Computed values

[rev-vdW-DF2] a 5-layer stack of WS2 in AbA BcB AbA BcB CbC stacking, sites lettered from the bottom, anions in capitals (remark: not checked against measurements; this method probably binds layers somewhat too strongly): areal binding energy per interlayer interface = 22.63 meV/Å^2